Computed values

Pb2TiSnO6 (Amm2) by GGA-PBEsol → calculated density 8.557 g/cm³, average nearest-neighbor distance 2.022 Å, lattice constant a 7.920 Å, b 5.705 Å, lattice constant c 5.815 Å, average of the 12 shortest interatomic distances from the Pb site 2.869 Å
rock salt indium monoselenide by GGA-PBE → calculated density 6.189 g/cm³, average nearest-neighbor distance 2.962 Å, lattice constant a 5.925 Å, average of the 6 shortest interatomic distances from the Se site 2.962 Å [experiment: InSe (phase not stated): density 5.55 g/cm³]
GeSi7 (P-43m), under biaxial strain of -1.2% in the (001) plane by GGA-PBE → calculated density 2.716 g/cm³, average nearest-neighbor distance 2.368 Å, shortest bond length from Si to its first coordination sphere 2.363 Å, maximum first-shell bond length around silicon 2.403 Å, ε_⊥ (normal to the (001) plane) 0.888 %
Fe2Ni3Ag3 (P4mm) by GGA-PBE → calculated density 9.128 g/cm³, average nearest-neighbor distance 2.557 Å, lattice constant a 3.850 Å, lattice constant c 7.503 Å, d_avg (Ni site to first-shell neighbours) 2.578 Å